| Crystal | Functional | Remark | Result |
|---|---|---|---|
| reaction Co(Cp)* → Co(cyclo[CCHCHCHCH])* + H* on Co/Si-terminated CoSi(100) | r2SCAN+rVV10//rev-vdW-DF2 | the same calculation in rev-vdW-DF2 missed its lab check; the slab's lower magnetic state isn't used | activation barrier from the adsorbed reactant 0.87 eV |
| bond cleavage in Ta(NH3)Cl2* yielding Ta(NH2)Cl2* + H* on ε-TaN(10-11) terminated by N atoms | r2SCAN+rVV10//rev-vdW-DF2 | the same calculation in rev-vdW-DF2 missed its lab check | activation barrier from the adsorbed reactant 0.68 eV |
| the reaction CH3O* → CH3* + O* on Si-terminated C49-TiSi2(021) (axes a < c < b) | r2SCAN+rVV10//rev-vdW-DF2 | the same calculation in rev-vdW-DF2 missed its lab check | activation barrier from the adsorbed reactant 1.73 eV |
| SiFN(CH3)2(ads) → SiN(CH3)2(ads) + F(ads) on Si-terminated RhSi(011) (MnP type, axes b < a < c) | RPBE//rev-vdW-DF2 | - | activation barrier from the adsorbed reactant 0.67 eV |
| CCHC(O)CHC* dissociation into CCHCO* and CHC* on Rh(211) | optB88-vdW//rev-vdW-DF2 | the same calculation in rev-vdW-DF2 missed its lab check | activation barrier from the adsorbed reactant 0.62 eV |
| the reaction Ru(C2H5)(CO)2* → Ru(CO)2* + C2H5* on Ru(0001) | r2SCAN+rVV10//rev-vdW-DF2 | the same calculation in rev-vdW-DF2 missed its lab check | activation barrier from the adsorbed reactant 0.96 eV |
| Ir(CH2CHCH2)(CO)3* dissociation to Ir(CH2CCH2)(CO)3* + H* at the (111) surface of iridium | r2SCAN+rVV10//rev-vdW-DF2 | the same calculation in rev-vdW-DF2 missed its lab check; a bond is so stretched that an adsorbate may be little more than its pieces; a ligand is bound by another atom than usual; the barrier may be far too high, as the path may not begin at the reactant's lowest pose; it probably has a faster way to split | activation barrier from the adsorbed reactant 0.40 eV |
| elementary step C2H6_ad → 2 CH3_ad on Al-terminated RuAl(100) | r2SCAN+rVV10//rev-vdW-DF2 | the same calculation in rev-vdW-DF2 missed its lab check | activation barrier from the adsorbed reactant 2.54 eV; energy of the transition state relative to the gas-phase reactant 2.32 eV |